α-quartz SiO2(0001), geminal silanol density 9.7 nm⁻², band of the O-H stretch of weakly hydrogen-bonded OH bonded to Si (one mode per cell) at the reacting site after the step O-H* + HfCl4 → O-HfCl3* + HCl, cell covering 1.4 square nanometres by rev-vdW-DF2 (remark: such values missed their lab check in r2SCAN+rVV10; the product may have lower forms) => band position (harmonic approximation) 3609 cm-1